Computed values

r2SCAN+U, with Yb²⁺ and U = 7 eV predicts that YbGaSiH [P3m1] (U: 7, valence: 2) has a position of the highest occupied 4f level (r2SCAN+U) of -2.0 eV.

r2SCAN+U, with Eu²⁺ and U = 5 eV predicts that EuCd2Sb2 [P-3m1] (U: 5, valence: 2) has a position of the highest occupied 4f level (r2SCAN+U) of -2.0 eV and a r2SCAN+U energy of the lowest unoccupied 4f state of 8.4 eV.